Calculated properties

* RbNaZn2P2 (P-3m1): r2SCAN nearest neighbours (Zn–P) 2.34 Å, nearest neighbours (Na–Zn) 3.13 Å, nearest neighbours (Rb–P) 3.57 Å
* Y3TlO6 (R-3): r2SCAN nearest neighbours (Y–O) 2.22 Å, nearest neighbours (Tl–O) 2.25 Å
* WNa6O6 (R-3): r2SCAN nearest neighbours (W–O) 1.95 Å, nearest neighbours (Na–O) 2.25 Å
* PtF5 (P2_1/c): r2SCAN+rVV10 nearest neighbours (Pt–F) 1.84 Å